First-principles data

With HISS, we obtain for interstitial H near the amorphous Al2O3/β-Ga2O3(-201) interface (4.2 Å into the amorphous Al2O3 from interface 2, bonded to 1 O at charge +1, bonded to 2 Al at charge -1, Fermi level at the VBM of β-Ga2O3, against H2 molecules) (remark: one site in one model; its depth differs with its charge; not checked against measurements) a formation energy, charge state -1 of 6.63 eV.

With r²SCAN, we obtain for an In atom (with a share of the trapped electrons; neighbours O at 2.18, 2.25, 2.25, 2.37 and 2.42 Å; nearest metal Ga at 2.65 Å; 5.7 Å from the defect) at interstitial H (charge -1; as a hydroxyl; nearest metals Ga at 2.3 Å, Ga at 2.4 Å, In at 2.7 Å, In at 2.8 Å and In at 3.0 Å) in amorphous oxide with a metal composition of In:Ga:Zn = 2:3:1 (remark: such values missed their lab check, which had only other elements; a learned potential made the glass; metals trap two of the electrons, and in HSE06 such forms are almost never as stable as charge +1; includes a lasting rearrangement of the glass) a ¹¹⁵In nuclear quadrupole coupling constant (C_Q) of -223 MHz and a ηQ of 0.45.

Calculations on a Ga atom (neighbours O at 1.90, 1.93 and 1.99 Å; H at 1.51 Å; nearest metal Ga at 2.94 Å; 1.51 Å from the defect) at an O vacancy holding one H (charge +1; as H on metal; the missing O was bonded to 3 Ga; nearest metals Ga at 1.6 Å, Ga at 2.8 Å, Ga at 3.0 Å, Ga at 3.1 Å and Ga at 3.3 Å) in amorphous form of Ga2O3 with LAK on r2SCAN geometries (remark: such values missed their lab check; a learned potential made the glass; the sign means little, as η is near 1) yield a nuclear quadrupole coupling constant C_Q of ⁷¹Ga of 41.4 MHz and a ηQ of 0.93.

Calculations on the complex formed by Hf-site La and Hf-site Y in monoclinic HfO2 [P2_1/c] (charge -1, spin 1/2, about C1 symmetry, nucleus: O with 1 O at 2.13 Å, 3 Hf at 2.20 to 2.21 Å and 1 Y at 2.46 Å, 2.13 Å from the atom with the most spin) with r2SCAN on HSE06 geometries (remark: this charge is never the stable one; in a test radical the isotropic part was over 25% off the all-electron value) yield a ¹⁷O isotropic hyperfine coupling constant of -83.2 MHz and an anisotropic part b of the ¹⁷O hyperfine interaction (A∥ = a_iso + 2b) of -60.6 MHz.

With HSE06 on r2SCAN geometries, we obtain for an O atom (bonded to 2 Ga and 1 Zn at 1.86 to 2.02 Å) in a-Ga-Zn-O (cation ratio Ga:Zn = 5:1) (defect-free, quenched sample 5) (remark: such values missed their lab check; a learned potential made the glass; the sign means little, as η is near 1) an oxygen-17 quadrupolar coupling C_Q of -4.46 MHz.

Calculations on the TS of the protolysis TiBr3I(g) + HI(g) → TiBr2I2(g) + HBr(g) (singlet path) with ωB97X-D3(BJ) yield an imaginary frequency magnitude of 558 cm-1 and a net Hirshfeld charge on the first reactant moiety of -0.07 e.

Calculations on the gas-phase pre-insertion complex of MoCl5 and GeH2 leading to Mo(GeH2Cl)Cl4 (doublet) with ωB97M-V//ωB97X-D3(BJ) (remark: not checked against measurements) yield a H − H(separated reactants) at 298 K of -117.7 kJ mol⁻¹.

Calculations on Fe at an interstitial site in fluorite CeO2 with DD-RSH-CAM (remark: a lower state may be missing; less sure for a partly filled d or f shell; r2SCAN misplaces the host's 4f levels; an unsure finite-size correction; a charge may not be stable; this method missed its lab check) yield a (6+/5+) thermodynamic transition level above the valence band edge of 0.50 eV and a (6+/5+) thermodynamic transition level below the conduction band edge of 4.63 eV.

Calculations on beta-Ga2O3 (C2/m) containing 1.6×10²¹ bismuth atoms per cubic centimeter in place of 4.17% of its gallium atoms (periodic array of neutral dopants, site beside 6 O, at the undoped r2SCAN lattice, site symmetry m, no spin-orbit coupling) with TASK on r2SCAN geometries (remark: not checked against measurements) yield a calculated intrinsic band gap of the host material of 4.058 eV and a calculated HOMO–LUMO gap of the doped supercell over the sampled k-points of 2.874 eV.

With RPBE, we obtain for a lone Hf adatom on stepped Ti(0001) at the B step (triangular microfacet) (remark: the same calculation in r2SCAN+rVV10 missed its lab check on barriers; the adatom is metastable, as it's lower once it enters or rearranges the surface) an Ed on the upper terrace (hop mechanism) of 0.019 eV, an Ea for hopping along the step foot of 0.239 eV, an E_hop for descent over the step (from the upper edge) of 1.590 eV, an additional step-edge barrier for hopping down, taken as descent saddle energy minus terrace saddle energy of 1.450 eV, an energy barrier for an adatom at the upper step edge to descend by exchange with a step-edge atom of 0.409 eV and an EES (exchange), descent saddle relative to terrace saddle of 0.269 eV.

With binary-encounter-Bethe (BEB) theory on G0W0 levels//ωB97X-D3(BJ), we obtain for gaseous Mo(CO)4(SMe2) (name: tetracarbonyl(dimethyl sulfide)molybdenum) (remark: not checked against measurements) an electron-impact TICS at 8 eV of 0.259 Å², an electron-impact TICS at 10 eV of 1.47 Å², an electron-impact TICS at 12 eV of 2.82 Å², an electron-impact TICS at 15 eV of 5.04 Å², an electron-impact TICS at 20 eV of 11.0 Å² and an electron-impact TICS at 30 eV of 19.8 Å².

With HSE06 ΔSCF on r2SCAN+rVV10 geometries, we obtain for a Cl atom (in Cl3Si; bonded to Si; Cl-Si 2.07 Å; one of 2 alike) of the adsorbed product of the step Si2Cl6 → SiCl3* + SiCl3* (SiCl3 = trichlorosilyl) on clean AlN(10-10) surface (coverage 1.08 per nm²) (remark: not checked against measurements; the product may have lower forms) a Cl 2p3/2 binding energy shift relative to Cl bonded to Si in gas-phase Si2Cl6 of -2.24 eV.

With HSE06-D3(BJ)//r2SCAN+rVV10, we obtain for the reaction O-H* + AlMe2(OiPr) → O-AlMe(OiPr)* + CH4 (first ligand exchange) on hydroxylated ZnO(10-10) (wurtzite) with 3.0 terminal OH, 3.0 bridging OH and 3.0 H2O per square nanometre (1.34 nm² cell) (remark: not checked against measurements) an adsorption energy before reaction (negative if bound) of -2.17 eV, a reaction energy from separated reactants to separated products of -1.82 eV, a ΔE_rxn from the separated reactants to the separated products, at the most favourable site found of -3.43 eV, a reaction energy to the adsorbed product state, referenced to the separated reactants, before desorption of -2.08 eV and a desorption energy of the volatile product of 0.26 eV.

Calculations on the complex formation equilibrium [Mn(H2O)6]³⁺ + C3H2O4²⁻ ⇄ [Mn(C3H2O4)(H2O)4]⁺ + 2 H2O in aqueous medium (ligand, in any protonation state: malonate) with PBE0-D3(BJ)/SMD//B3LYP-D4 with 12 explicit outer waters (remark: the same calculation in ωB97M-V/SMD missed its lab check; the method's mean absolute error on like measurements is 3.3 log units; a structure keeps a stray imaginary mode) yield a decadic logarithm of the complexation constant at 25 °C of 14.8.

With r2SCAN+rVV10, we obtain for the reaction O(g) → O(surface) on initially bare Au(111), after adsorbing 1.1 O per nm² (0.87 nm² cell) (remark: this method missed its lab check) an avg. reaction energy, zero to current coverage of -3.04 eV.

Calculations on a Ge dangling bond with three Ge back-bonds in the near-interface region of Ge(001) covered by GeO2 (0.9 Å into the Ge from interface 1, total charge 0, reaction: Ge-F + H2O → Ge-OH + HF) with HSE06 (remark: one path at one site in one model; an end point may not be fully relaxed; HSE06 and r2SCAN have different tops; not checked against measurements) yield a forward activation energy of 0.76 eV and a reverse barrier of 0.66 eV.

With transition-state theory with Eckart tunneling on PW6B95-D3(BJ)//ωB97X-D3(BJ), we obtain for the reaction WH2(C5H5)2 + BCl3 → WHCl(C5H5)2 + BHCl2 in the gas phase (remark: not checked against measurements) a log₁₀ of the second-order rate constant (cm³ molecule⁻¹ s⁻¹) in the infinite-pressure limit at 100 °C of -21.3, a log₁₀ of the second-order rate constant (cm³ molecule⁻¹ s⁻¹) in the infinite-pressure limit at 200 °C of -20.0, a log₁₀ of the second-order rate constant (cm³ molecule⁻¹ s⁻¹) in the infinite-pressure limit at 300 °C of -19.2 and a log₁₀ of the second-order rate constant (cm³ molecule⁻¹ s⁻¹) in the infinite-pressure limit at 400 °C of -18.6.

With rev-vdW-DF2, we obtain for FeRu2(CO)12(s) (molecular crystal, space group Aea2, 4 formula units per primitive cell) (remark: this method missed its lab check on differences between like compounds; probably too high, as the crystal has no thermal expansion or disorder; a very soft mode may overstate the entropy and pressure) a ΔS_subl (T = 298 K, P = 1 bar) of 267 J/(mol K).

Calculations on an unsupported (111) nanosheet comprising 6 cationic layers of orthorhombic Pca21-ZrO2 (polar axis c, 1×2 cell, with 2 × (OH⁻ added on the positive face and H⁺ added on the negative face), doped with 2 Al for Zr and 1 O vacancy per 92 Å² cell, dopants in the outermost cation layer at the polarization's negative face) with one-shot HSE06 on r2SCAN+rVV10 orbitals and geometries (remark: not checked against measurements; includes a lasting rearrangement of the host; sensitive to the arrangement of H; the k-mesh can miss a band edge) yield an ionization energy at the positive polar face of 7.25 eV, an E_vac − E_VBM at the negative polar surface of 7.11 eV, an electron affinity (positive polarization face) of 1.87 eV, an electron affinity (EA) on the face with negative polarisation charge of 1.74 eV and a calculated E_gap (counting any surface states) of 5.4 eV.

With r2SCAN+rVV10//rev-vdW-DF2, we obtain for SiH4 adsorbate on tetragonal MoSi2(112) (Si termination) precovered with CO at 9.7 nm⁻² (1.24 nm² cell) (remark: the same calculation in rev-vdW-DF2 missed its lab check on clean surfaces; the surface itself rearranges; an adsorbed state may be short-lived; the layer has a lower arrangement that the search missed; may include a further rebuilding of the surface) a binding energy to the surface (negative if bound) of -0.35 eV and a change in adsorption energy relative to the clean surface (positive = weaker binding) of -0.13 eV.

With HSE06, we obtain for the complex formed by N-site S and H at an interstitial site in wurtzite GaN (net spin 0 μB at charge +2 and 1 μB at charge +1) (remark: one charge is never the lowest (negative U); the pair isn't bound at some charges) a (2+/1+) thermodynamic transition level above the valence band edge of 2.96 eV and a (2+/1+) thermodynamic transition level below the conduction band edge of 0.26 eV.

Calculations on polar Pca2₁ Hf0.5Zr0.5O2 with cation-site fractions of 6.25% La and 6.25% Ta ((001) film at +2% biaxial strain, one quasi-random Hf14Zr14La2Ta2O64 cell) with LDA (remark: not checked against measurements) yield a direction-averaged clamped-strain static permittivity of 27.2, a clamped out-of-plane dielectric constant of the film (static) of 27.0, a direction-averaged optical permittivity of 5.37, a static dielectric constant for E ∥ a (long axis), clamped cell of 23.0, an εb at fixed strain (static) of 31.7 and a static relative permittivity εr along the polar c-axis at constant strain of 27.0.

Calculations on the band of the symmetric Ti-F stretch of F bonded to two Ti (mixed with the motion of the slab's own bonds; 6 modes per cell) on fluorinated rutile TiO2(110), with 5.2 terminal F and 5.2 bridging F per nm² (1.1 nm² cell) with r2SCAN+rVV10 (remark: one of several forms of this termination) yield a mean internuclear distance r of the bonds taking part in the stretch of 1.973 angstrom and a longitudinal interatomic force constant (Cartesian IFC) of the bond of 5.2 eV/Å².

Calculations on Co/Si-terminated CoSi2(110) with one Si atom in the outermost plane replaced by Br (Br relaxes off the site) with rev-vdW-DF2 yield a signed vertical distance of Br above the clean slab's top atoms of 1.29 angstrom, an off-center displacement of Br of 1.33 angstrom, a closest bromine–cobalt contact distance of 2.50 angstrom, a closest bromine–silicon contact distance of 3.02 angstrom, a q_Bader(Br) of -0.41 e and a largest shift in a host atom's position of 0.17 angstrom.

With HSE06-D3(BJ)//r2SCAN+rVV10 with a ωB97M-V cluster correction, we obtain for the reaction Zn-O-H* + ZrCl4 → Zn-O-ZrCl3* + HCl (next cycle's ligand exchange; following O-H* + ZnMe2 → O-ZnMe* + CH4 and then O-ZnMe* + H2O → O-Zn(OH)* + CH4; the grafted Zn is bonded to one O and one OH of the surface) on α-cristobalite SiO2(101) with 4.9 single silanols per nm² (1.63 nm² cell) (remark: r2SCAN+rVV10 missed its lab check on barriers) a reaction barrier with respect to the adsorbed initial state of 1.41 eV, a transition-state energy relative to the separated reactants of -0.73 eV, a reverse activation energy relative to the adsorbed products of 0.33 eV and an effective activation barrier E_eff (maximum height of any state above any preceding state, desorption included) of 1.50 eV.

Calculations on neutral hydrolysis of the Zr–N bond of Zr(OH)3-NH2 (a model cluster for the oxidized zirconium nitride surface) in water (3 further explicit waters, in pure water, hydrolysis) with ωB97M-V/C-PCM//B3LYP-D4 (remark: this method missed its lab check; includes the metal's uptake of water; the metal may hold too few waters) yield a Gibbs free energy of the product complex relative to the separated reactants at 25 °C of -121.0 kJ mol⁻¹.

With PBEsol, we obtain for the band of the antisymmetric C-H stretch of CH3 bonded to N (2 modes per cell) at the reacting site before the step NMe2* + H* → HNMe2 (earlier: HNMe2 dissociates at a bond to H) on clean (111) surface of iridium (1.0 nm² cell) a mean internuclear distance r of the bonds taking part in the stretch of 1.106 angstrom.

Calculations on the complex formed by O-site C and Zr-site Mg in monoclinic ZrO2 [P2_1/c] (charge +1, spin 1/2, on the O site with 3 Zr at a mean 2.09 Å, about C1 symmetry, nucleus: Zr with 6 O at 2.02 to 2.33 Å and 1 C at 2.36 Å, 2.36 Å from the atom with the most spin) with HSE06 (remark: this charge is never the stable one) yield a quadrupolar coupling constant of ⁹¹Zr of 35.4 MHz, a quadrupolar asymmetry parameter ηQ of 0.56, a site spin magnetisation (Voronoi-cell integration) of 0.094 electrons, a s contribution to the site's PAW-sphere spin magnetisation of 0.009 electrons, a spin-up minus spin-down p occupation in the atom's PAW sphere of 0.003 electrons and an atomic d spin population ρd (PAW sphere) of 0.066 electrons.

Calculations on Si–N bond cleavage in Si(CH2SiH3)(OH)2-NHSiH3 (SiCN cluster model) by HF with H3PO4 in aqueous solution (3 further explicit waters, etchant at 1 mol/L, its parts already together, associative path) with PBE0-D3(BJ)/SMD//B3LYP-D4 (remark: this method missed its lab check; ωB97M-V's Si-N barriers are far below those from measured etch rates) yield a largest free energy barrier at 25 °C measured from the reactants or any preceding minimum of 45.2 kJ mol⁻¹ and a log10 k (Eyring, per bond, k in s⁻¹, 25 °C, 1 M preassociated etchant) of 4.9.

With CCSD(T)//ωB97X-D3(BJ), we obtain for the protonolysis reaction AlCl2F(g) + HCl(g) → AlCl3(g) + HF(g) (remark: the same calculation in ωB97M-V missed its lab check on activation energies; the saddle lies below the separated products) an enthalpy of the singlet transition state relative to the separated reactants at 298 K of -9.7 kJ mol⁻¹.

With r²SCAN, we obtain for polar Pca2₁ HfO2 with cation-site fractions of 6.25% Sr and 12.5% Nb (stress-free, one quasi-random Hf26Nb4Sr2O64 cell) (remark: not checked against measurements) a lattice parameter a of 5.271 angstrom, a b-axis lattice parameter of 5.046 angstrom and a lattice constant c of 5.104 angstrom.

With r²SCAN, we obtain for a Zn atom (bonded to 4 O; 3.94 Å from the defect) at an O vacancy (charge +2; the missing O was bonded to 4 Zn; nearest metals Zn at 1.9 Å, Zn at 1.9 Å, Zn at 2.1 Å, Zn at 2.3 Å and Zn at 3.4 Å) in a-In-Zn-O (cation ratio In:Zn = 1:5) (remark: such values missed their lab check; a learned potential made the glass; includes a lasting rearrangement of the glass) a zinc-67 quadrupolar coupling C_Q of 25.0 MHz and a ηQ of 0.07.